Relaxed structures from a DFT study of these cases:
- interstitial N in NbSi2 (P6222)
- off-center N on Nb's site in NbSi2 (P6222)
- off-center N on Si's site in NbSi2 (P6222)

They can include metastable forms and reference structures, such as a clean host or a free molecule. Learned potentials proposed many of the starting structures, and made any amorphous part.

A periodic cell (NNb81Si161), relaxed in r2SCAN:
243
Lattice="14.3803 0 0 -7.1902 12.4537 0 0 0 19.755" pbc="T T T"
Si 1.154 0.635 1.004
Nb 13.16 2.069 1.044
Si 1.252 3.514 1.003
Si 5.909 0.669 1.115
Si 10.718 0.654 1.093
Nb 3.593 2.076 1.054
Nb 8.39 2.077 1.098
Si 6.054 3.499 1.098
Si 10.84 3.49 1.09
Si -1.24 4.796 1.105
Si 8.336 4.813 1.103
Nb -3.582 6.22 1.103
Nb 1.199 6.233 1.098
Nb 5.994 6.23 1.097
Si -1.139 7.64 1.098
Si 3.653 7.64 1.104
Si 8.444 7.639 1.097
Si -3.656 8.965 1.1
Si 1.139 8.962 1.1
Si 5.933 8.957 1.098
Nb -1.21 10.38 1.107
Nb 3.59 10.378 1.097
Nb 8.38 10.37 1.088
Si -3.544 11.805 1.109
Si 1.245 11.799 1.101
Si 6.023 11.778 1.086
Si 3.506 4.764 1.155
Si -0.07 1.207 3.145
Nb 7.176 0.01 3.295
Nb 2.347 0.134 3.276
Si 9.584 1.317 3.292
Si 4.734 1.427 3.304
Si 7.188 2.832 3.294
Si 12.002 2.814 3.287
Nb 0.074 4.03 3.275
Nb 9.602 4.149 3.293
Nb 4.835 4.17 3.303
Si -2.371 5.441 3.291
Si 2.418 5.448 3.304
Si 7.188 5.46 3.299
Si 0.008 6.978 3.294
Si 4.794 6.973 3.295
Si 9.596 6.986 3.292
Nb -2.394 8.308 3.284
Nb 2.396 8.285 3.298
Nb 7.193 8.301 3.293
Si -4.797 9.62 3.287
Si -0.002 9.622 3.295
Si 4.788 9.616 3.293
Si 2.387 11.138 3.292
Si 7.204 11.128 3.29
Si -2.423 11.181 3.292
Nb 4.781 12.441 3.297
N 1.362 2.201 3.524
Si 3.671 0.672 5.496
Si 8.447 0.663 5.489
Si 13.243 0.669 5.491
Nb 1.214 2.094 5.516
Nb 6.015 2.077 5.505
Nb 10.79 2.077 5.481
Si -1.242 3.489 5.492
Si 3.56 3.497 5.473
Si 8.338 3.497 5.488
Si 1.28 4.815 5.485
Si 6.053 4.808 5.505
Si 10.85 4.81 5.487
Nb -1.192 6.226 5.482
Nb 8.4 6.23 5.487
Nb 3.603 6.251 5.503
Si -3.636 7.644 5.485
Si 1.137 7.65 5.49
Si 5.941 7.646 5.488
Si -1.151 8.966 5.485
Si 3.658 8.965 5.494
Si 8.454 8.963 5.486
Nb -3.592 10.38 5.483
Nb 1.192 10.385 5.489
Nb 6 10.388 5.484
Si -6.04 11.8 5.496
Si -1.258 11.805 5.489
Si 3.534 11.796 5.497
Si 1.15 0.659 7.711
Si 5.935 0.661 7.691
Si 10.735 0.665 7.685
Nb -1.181 2.083 7.694
Nb 3.594 2.073 7.701
Nb 8.394 2.078 7.685
Si 1.259 3.498 7.711
Si 6.053 3.496 7.69
Si 10.851 3.492 7.682
Si -1.248 4.81 7.682
Si 3.557 4.803 7.666
Si 8.338 4.814 7.683
Nb -3.59 6.227 7.681
Nb 1.21 6.23 7.683
Nb 6.001 6.235 7.69
Si -1.134 7.644 7.68
Si 8.452 7.644 7.684
Si 3.659 7.653 7.691
Si -3.651 8.965 7.68
Si 1.144 8.967 7.684
Si 5.943 8.969 7.684
Nb -5.99 10.381 7.685
Nb -1.196 10.381 7.682
Nb 3.601 10.384 7.688
Si -3.535 11.8 7.684
Si 1.261 11.797 7.685
Si 6.051 11.799 7.688
Nb 7.192 0.001 9.879
Si -0.003 1.318 9.891
Si 4.797 1.316 9.885
Si 9.59 1.318 9.878
Si 2.405 2.839 9.891
Si 7.194 2.834 9.879
Si 11.989 2.835 9.88
Nb 0.001 4.158 9.886
Nb 4.798 4.155 9.881
Nb 9.592 4.15 9.877
Si -2.393 5.471 9.875
Si 2.406 5.472 9.876
Si 7.196 5.468 9.88
Si 0.003 6.986 9.877
Si 4.795 6.987 9.881
Si 9.591 6.985 9.877
Nb -2.394 8.304 9.876
Nb 2.398 8.303 9.879
Nb 7.194 8.304 9.878
Si -4.791 9.62 9.878
Si 0.002 9.622 9.878
Si 4.796 9.621 9.88
Si -2.395 11.135 9.878
Si 2.398 11.138 9.879
Si 7.192 11.137 9.88
Nb -4.788 12.452 9.886
Nb 4.794 12.452 9.883
Si 3.656 0.659 12.075
Si 8.447 0.66 12.074
Si 13.241 0.658 12.072
Nb 1.201 2.077 12.075
Nb 5.994 2.077 12.075
Nb 10.785 2.077 12.072
Si -1.257 3.495 12.072
Si 3.541 3.495 12.074
Si 8.334 3.494 12.073
Si 1.261 4.815 12.072
Si 6.054 4.812 12.075
Si 10.844 4.812 12.072
Nb -1.197 6.228 12.071
Nb 3.598 6.229 12.074
Nb 8.391 6.228 12.073
Si -3.65 7.645 12.072
Si 1.142 7.645 12.073
Si 5.937 7.644 12.074
Si -1.14 8.962 12.072
Si 3.653 8.962 12.074
Si 8.449 8.961 12.072
Nb -3.593 10.378 12.073
Nb 1.198 10.379 12.074
Nb 5.992 10.378 12.073
Si -6.049 11.794 12.073
Si -1.254 11.794 12.074
Si 3.536 11.795 12.073
Si 1.142 0.657 14.263
Si 5.933 0.658 14.268
Si 10.724 0.659 14.265
Nb 3.594 2.075 14.265
Nb 8.386 2.076 14.268
Nb 13.179 2.077 14.261
Si 1.255 3.496 14.262
Si 6.049 3.494 14.269
Si 10.84 3.494 14.266
Si -1.26 4.812 14.264
Si 3.538 4.812 14.267
Si 8.33 4.811 14.268
Nb -3.596 6.228 14.267
Nb 1.198 6.23 14.266
Nb 5.991 6.227 14.269
Si -1.142 7.645 14.268
Si 3.651 7.645 14.269
Si 8.445 7.643 14.268
Si -3.653 8.961 14.267
Si 1.139 8.962 14.268
Si 5.932 8.96 14.267
Nb -1.2 10.378 14.268
Nb 3.593 10.378 14.267
Nb 8.388 10.376 14.265
Si -3.537 11.793 14.267
Si 1.254 11.795 14.269
Si 6.046 11.793 14.263
Si -0.011 1.308 16.441
Si 2.399 2.844 16.448
Nb 2.393 0 16.457
Si 4.791 1.316 16.462
Si 9.58 1.314 16.462
Si 7.185 2.83 16.464
Si 11.978 2.828 16.456
Nb 9.584 4.147 16.462
Nb -0.003 4.15 16.453
Nb 4.793 4.154 16.462
Si -2.4 5.467 16.461
Si 2.396 5.473 16.462
Si 7.188 5.467 16.465
Si -0.002 6.986 16.462
Si 4.788 6.98 16.469
Si 9.585 6.983 16.463
Nb -2.399 8.301 16.464
Nb 2.393 8.299 16.464
Nb 7.186 8.299 16.461
Si -4.795 9.618 16.461
Si -0.004 9.62 16.464
Si 4.787 9.615 16.461
Si -2.398 11.136 16.465
Si 2.39 11.132 16.463
Si 7.184 11.127 16.451
Nb 4.785 12.446 16.455
Nb -0.003 12.451 16.462
Si 13.236 0.643 18.634
Nb 1.187 2.074 18.608
Si -1.261 3.497 18.634
Si 3.532 3.49 18.647
Si 1.237 4.818 18.648
Si -6.055 11.776 18.635
Si 3.642 0.662 18.654
Si 8.439 0.659 18.659
Nb 5.975 2.075 18.666
Nb 10.781 2.072 18.651
Si 8.327 3.495 18.66
Si 6.042 4.81 18.662
Si 10.84 4.809 18.657
Nb -1.204 6.228 18.656
Nb 3.588 6.218 18.674
Nb 8.389 6.222 18.659
Si -3.653 7.641 18.66
Si 1.138 7.646 18.659
Si 5.932 7.638 18.657
Si -1.147 8.965 18.661
Si 3.646 8.955 18.661
Si 8.445 8.955 18.654
Nb -3.598 10.377 18.659
Nb 1.189 10.381 18.659
Nb 5.988 10.37 18.651
Si -1.26 11.801 18.664
Si 3.529 11.791 18.654
